First-principles data

DFT (r2SCAN) predicts that the (51-2) surface of Ta3V7Si6 (Cm) has a surface energy per unit area of 2.6 J/m2.
DFT (r2SCAN) predicts that the (211) surface of Ca2MnAlO5 (Ima2) has a surface energy per unit area of 1.4 J/m2.
DFT (r2SCAN) gives the (310) surface of HoPO4 (I41/amd) a surface energy per unit area of 1.0 J/m2.
r²SCAN+rVV10 predicts that a (001)-oriented surface of orthorhombic Y₃SiN₂ (Pmmn) has a surface energy per unit area of 1.3 J/m2.
DFT (r2SCAN) predicts that a (22̄1)-oriented surface of triclinic Ta₃Ni₇ (P1̄) (spin-unpolarized) has a surface energy per unit area of 2.8 J/m2.
DFT (r2SCAN) gives a (101̄3)-oriented surface of hexagonal SrPb₃O₄ (P6̄2c) (remark: perhaps lowered by a distortion) a surface energy per unit area of 0.4 J/m2.
DFT (r2SCAN) gives a (202̄1)-oriented surface of trigonal BaMg₂Bi₂ (P3̄m1) a surface energy per unit area of 0.5 J/m2.
DFT (r2SCAN) gives a (011̄8)-oriented surface of rhombohedral UHfNb₂C₄ (R3m) a surface energy per unit area of 1.5 J/m2.
DFT (r2SCAN) gives a (213̄1)-oriented surface of hexagonal Ce₂Ru₃Ir₃B₄ (P6/mmm) a surface energy per unit area of 2.4 J/m2.
DFT (r2SCAN) gives a (010)-oriented surface of monoclinic Cu₂CdGeTeS₃ (Cm) a surface energy per unit area of 0.5 J/m2.
DFT (r2SCAN) gives the (010) surface of BaPd3Ag2 (Cmmm) a surface energy per unit area of 1.1 J/m2.
DFT (r2SCAN) predicts that a (101̄0)-oriented surface of hexagonal Ce₅Si₃ (P6₃/mcm) has a surface energy per unit area of 1.0 J/m2.
DFT (r2SCAN) gives a (112)-oriented surface of tetragonal Rb₁₆SrHg₇F₃₂ (P4/mmm) (remark: perhaps lowered by a distortion) a surface energy per unit area of 0.3 J/m2.
DFT (r2SCAN) predicts that a (111)-oriented surface of cubic Hf₆Pd₇Al₁₆ (Fm3̄m) has a surface energy per unit area of 1.7 J/m2.
DFT (r2SCAN) gives a (100)-oriented surface of orthorhombic Ru₃Al₂Ge (Cmmm) a surface energy per unit area of 2.2 J/m2.
DFT (r2SCAN) gives a (201)-oriented surface of tetragonal Pr₂ScSi₂ (P4/mbm) a surface energy per unit area of 1.2 J/m2.
r²SCAN+rVV10 gives the (11-2) surface of GeI2Cl (C2/m) a surface energy per unit area of 0.1 J/m2.
DFT (r2SCAN) gives a (211)-oriented surface of L12 ScIr₃ (Pm3̄m) a surface energy per unit area of 2.5 J/m2.
r²SCAN+rVV10 gives a (101̄4)-oriented surface of rhombohedral NaYbSe₂ (R3̄m) a surface energy per unit area of 0.6 J/m2.
DFT (r2SCAN) gives a (010)-oriented surface of triclinic Nb₄₈InSi₁₅ (P1) a surface energy per unit area of 2.4 J/m2.
DFT (r2SCAN) predicts that a (112̄0)-oriented surface of rhombohedral Sr₃FeRhO₆ (R3̄c) has a surface energy per unit area of 1.1 J/m2.
DFT (r2SCAN) predicts that a (112̄0)-oriented surface of hexagonal Sc₃Mo₂Si₃ (P6₃/mcm) has a surface energy per unit area of 2.0 J/m2.
DFT (r2SCAN) gives a (001)-oriented surface of monoclinic BaZnAs₂O₇ (P2₁/c) a surface energy per unit area of 0.7 J/m2.
r²SCAN+rVV10 predicts that a (210)-oriented surface of orthorhombic zirconium monogermanide (Pnma) has a surface energy per unit area of 1.4 J/m2.
r²SCAN+rVV10 predicts that a (201̄)-oriented surface of monoclinic BiIn₇Se₂₀ (Cm) (remark: perhaps lowered by a distortion) has a surface energy per unit area of 0.2 J/m2.
r²SCAN+U+rVV10 gives a (100)-oriented surface of monoclinic LiNi₃O₄ (C2/m) a surface energy per unit area of 2.3 J/m2.
DFT (r2SCAN) predicts that the (100) surface of Ti5Al2Sn (Fmmm) has a surface energy per unit area of 1.7 J/m2.
r²SCAN+rVV10 gives a (100)-oriented surface of cubic Zr₆Pd₇Al₁₆ (Fm3̄m) a surface energy per unit area of 2.1 J/m2.
r²SCAN+rVV10 gives a (100)-oriented surface of orthorhombic Sc₃RuC₄ (Immm) a surface energy per unit area of 2.5 J/m2.
DFT (r2SCAN) predicts that a (100)-oriented surface of cubic Dy₃Sb₅O₁₂ (I4̄3m) has a surface energy per unit area of 0.8 J/m2.
r²SCAN+rVV10 predicts that the (10-10) surface of MoAs (P-6m2) has a surface energy per unit area of 2.1 J/m2.
DFT (r2SCAN) gives a (121)-oriented surface of monoclinic Sc₄GaTe₃ (P2/c) a surface energy per unit area of 0.6 J/m2.